{"compound": "MgCo5(P2O7)4", "space_group": "P1", "method": "r²SCAN+U", "electric field gradient (EFG) Vzz at magnesium nuclei [×10²¹ V/m²]": 1.71, "Mg quadrupolar asymmetry parameter ηQ": 0.81, "abs(CQ) for Mg [MHz]": 8.21, "highest NQR transition frequency for Mg [MHz]": 2.24}
{"compound": "AgLuPb", "space_group": "P6̄2m", "method": "r2SCAN", "lutetium 5d occupation number per atom": 2.1, "lutetium 5d band centre (filled states only, Fermi level at zero) [eV]": -2.65, "lutetium 4f occupation number per atom": 14, "lutetium 4f band centre (filled states only, Fermi level at zero) [eV]": -6.05, "silver 4d occupation number per atom": 9.8, "silver 4d band centre (filled states only, Fermi level at zero) [eV]": -5.37}
{"compound": "Ba₂F₂Se", "space_group": "I4/mmm", "method": "r²SCAN+rVV10 shifted to the HSE06 gap", "static index of refraction (electronic only)": 1.96, "optical dielectric constant": 3.84, "real part of the complex refractive index at 589 nm": 2.02, "static electronic birefringence": 0.051, "Δn at 589 nm": 0.065, "Abbe number": 22}
{"compound": "Na6(SO4)2IF", "space_group": "Fm-3m", "method": "r2SCAN", "mean Bader atomic volume of sodium [Å^3]": 8.5, "mean Bader atomic volume of sulfur [Å^3]": 3.6, "mean Bader atomic volume of iodine [Å^3]": 51.9, "mean Bader atomic volume of oxygen [Å^3]": 18.1, "mean Bader atomic volume of fluorine [Å^3]": 13.2}